Computed values

Task: estimate the hybrid DFT (HSE06) result for F₆IrLi₃ (R3).
Answer: calculated band-gap energy 4.87 eV

Q: What does DFT (r2SCAN) give for Ge₂Ru₂Ti (P4/mmm)?
A: The average volume per atom is 15.4 Å³ per atom.

Task: estimate the DFT code (LDA) result for TiN on 2.9 nm HfO2 and 0.4 nm SiO2, cap plane with 1 Al and 1 Y, contact plane with 1 Mo and 1 Pt.
Answer: gate threshold voltage 0.100 V, log₁₀ of the gate current density J_g -6.14 A/cm², sheet carrier concentration in the channel 10.0 10¹²/cm², effective workfunction 4.31 eV and work of separation W_sep 7.57 J/m²

Task: estimate the DFT (PBEsol) result for zinc aluminum telluride (Pmn2₁).
Answer: average volume per atom 29.9 Å³ per atom

Task: estimate the DFT (r2SCAN) result for an interstitial H atom (Hᵢ) in AsCa₅Pt₂ (I4/mcm).
Answer: H–host binding energy for a single guest atom 0.93 eV, volume change on inserting one H atom -2.8 Å^3 and change in the cell's net magnetic moment due to a single hydrogen interstitial 0.00 Bohr magnetons

Q: What does DFT (r2SCAN) give for B₂Ir₂NiY (Cmmm)?
A: The net magnetization is 0.00 μB per atom.

Task: estimate the DFT (PBE) result for dinickel silicide (I4/mmm).
Answer: net magnetization 0.00 μB per atom

Task: estimate the DFT (r2SCAN) result for IrB3S3 (R3m).
Answer: average volume per atom 12.2 Å³ per atom

Task: estimate the DFT (PBE) result for hafnium (Im3̄m).
Answer: net magnetization 0.00 μB per atom

Task: estimate the VASP (PBEsol) result for SnO grown at 680 °C (anion share 1) with Li at a doping level of 10^19.15 cm⁻³.
Answer: log10 hole carrier concentration (cm-3) 19.43, acceptor energy level 0.0606 eV and μ − μ_sat -0.175 eV

Task: estimate the DFT (PBE) result for a Be₂Pt(1 1 1) slab (Fd3̄m).
Answer: surface energy per unit area 1.68 J/m²

Q: What does r2SCAN+rVV10 give for KN₃Th₂ (P3̄m1)?
A: The net magnetization is 0.00 μB per atom.